Calculated properties

Rb2SrF2I2 [I4/mmm], on the lattice of Rb2CaF2I2 | DFT-PBEsol | reciprocal of the direction-averaged inverse hole effective mass: 0.893 m0 | G_Hill: 16.33 GPa | aggregate Young's modulus Y (VRH): 41.55 GPa | elastic stiffness constant C11: 77.64 GPa | elastic stiffness constant C12: 30.70 GPa
SnGeSeTe [No. 11] | DFT (LDA) | reciprocal of the direction-averaged inverse hole effective mass: 0.295 m0
Ag3ScAs2O8 [No. 12], +2.4% biaxial strain in the (100) plane, other dimensions held | MS2 (remark: doubtful) | reciprocal of the direction-averaged inverse hole effective mass: 4.094 m0
AgLiC2 [No. 187], +3% biaxial strain in the (0001) plane, other dimensions held | DFT-r2SCAN | reciprocal of the direction-averaged inverse hole effective mass: 1.376 m0 | ΔE vs. the undeformed cell: 4.494 meV atom⁻¹ | mean in-plane stress (negative in compression): 1.516 GPa